Computed values

Crystal  Space group  Functional  Atomic volume [Å^3/atom]
CoPd  Pm  DFT (PBEsol)  12.7